First-principles data

When As replacing Si at the (110) twin boundary in NiSi with the MnP structure (one solute atom per 0.68 nm²) is calculated with RPBE (remark: not checked against measurements; the fracture surfaces are metastable), the Rice-Wang strengthening energy per solute atom (positive = strengthening, negative = embrittling), solute left at its as-cleaved site is -0.57 eV.
When Cu at the Σ5 (001) twist grain boundary in fcc Ir (one solute atom per 0.74 nm²) is calculated with GGA-PBEsol (remark: only its sign in r2SCAN was checked against measurements), the Δ(2γ_int) per solute atom in the Rice-Wang model, solute at its most stable site on either fracture surface (negative = embrittling) is -0.53 eV.
We ran r²SCAN on C at the Σ3 (111)[1-10] symmetric tilt grain boundary in fcc Rh (one solute atom per 0.75 nm²) (remark: only its sign was checked against measurements; the host has moments that may be an artifact) and found that its Rice-Wang strengthening energy per solute atom (positive = strengthening, negative = embrittling), solute left at its as-cleaved site is -0.37 eV and its change in the Griffith work of interfacial separation due to the solute (solute left at the site where cleavage finds it) is -0.08 J m⁻².
We ran r²SCAN on Cl substituting for Si at the coincidence interface of Si-terminated CoSi2(111) with Ru(0001) (one solute atom per 0.86 nm², matched at 7:13 surface cells, rotated by 5.2°, Ru strained by 2% and 2%) (remark: this method missed its lab check; an idealized interface, with no sites tried inside the Ru; the conductor would break within itself first) and found that its Rice-Wang change in work of separation per solute atom, solute on the Ru fracture surface (negative if embrittling) is -3.43 eV and its change in work of separation per unit area (solute on the Ru fracture surface) is -0.64 J m⁻².
We ran GGA-PBEsol on Al substituting for Co at the coincidence interface of Si-terminated CoSi2(111) with Ta-terminated WC-type TaN(0001) (one solute atom per 0.86 nm², matched at 7:12 surface cells, rotated by 10.9°, TaN strained by -2.2% and -2.2%) (remark: the same calculation in r2SCAN missed its lab check; an idealized interface, with no sites tried inside the TaN; the conductor would break within itself first) and found that its Δ(2γ_int) per solute atom in the Rice-Wang model, solute on the CoSi2 fracture surface (negative = embrittling) is -0.59 eV.
We ran r²SCAN on Cl impurity at the Sigma 3 (112) symmetric tilt boundary about [1-10] in bcc Mo (one solute atom per 0.73 nm²) (remark: only its sign was checked against measurements) and found that its Δ(2γ_int) per solute atom in the Rice-Wang model, solute at its most stable site on either fracture surface (negative = embrittling) is -6.02 eV and its change in the Griffith work of interfacial separation due to the solute (most stable site on either fracture surface) is -1.32 J m⁻².
When Sc at the symmetric [1-210] tilt grain boundary with (10-11) boundary plane in hcp Ru (one solute atom per 0.66 nm²) is calculated with RPBE (remark: only its sign in r2SCAN was checked against measurements), the Rice-Wang strengthening energy per solute atom (positive = strengthening, negative = embrittling), solute left at its as-cleaved site is -0.80 eV.
When N at the Ir(111)/TiN(001) coincidence interface (one solute atom per 1.02 nm², matched at 16:11 surface cells, rotated by 4.3°, TiN strained by 3.6% and 0.3%) is calculated with RPBE (remark: the same calculation in r2SCAN missed its lab check; an idealized interface, with no sites tried inside the TiN), the Rice-Wang change in work of separation per solute atom, solute on the Ir fracture surface (negative if embrittling) is -1.14 eV.
We ran RPBE on fluorine solute at the Σ11[1-10](113) symmetrical tilt grain boundary in face-centered cubic copper (one solute atom per 0.85 nm²) (remark: only its sign in r2SCAN was checked against measurements) and found that its Rice-Wang strengthening energy per solute atom (positive = strengthening, negative = embrittling), solute left at its as-cleaved site is -1.56 eV.
We ran RPBE on Ti segregant at the N-terminated Ru(0001)/TiN(111) coincidence interface (one solute atom per 1.01 nm², matched at 16:13 surface cells, rotated by 13.9°, TiN strained by 0.3% and 0.3%) (remark: the same calculation in r2SCAN missed its lab check; an idealized interface, with no sites tried inside the TiN) and found that its Rice-Wang change in work of separation per solute atom, solute on the Ru fracture surface (negative if embrittling) is 1.59 eV.
We ran GGA-PBEsol on interfacial Cr in the Cu(111)/Si3N4(0001) coincidence interface (beta polymorph of Si3N4) (one solute atom per 0.50 nm², matched at 9:1 surface cells, rotated by 0°, Si3N4 strained by -0.3% and -0.3%) (remark: the same calculation in r2SCAN missed its lab check; an idealized interface, with no sites tried inside the Si3N4; the conductor would break within itself first; the fracture surfaces are metastable) and found that its Rice-Wang change in work of separation per solute atom, solute on the Cu fracture surface (negative if embrittling) is 0.66 eV.
We ran GGA-PBEsol on Cl substituting for Mo at the coincidence interface of tetragonal MoSi2(110) with N-terminated wurtzite AlN(000-1) (one solute atom per 0.71 nm², matched at 4:9 surface cells, rotated by 0.1°, AlN strained by -2.8% and -3.1%) (remark: the same calculation in r2SCAN missed its lab check; an idealized interface, with no sites tried inside the AlN; the conductor would break within itself first; the fracture surfaces are metastable) and found that its Δ(2γ_int) per solute atom in the Rice-Wang model, solute on the MoSi2 fracture surface (negative = embrittling) is -5.60 eV.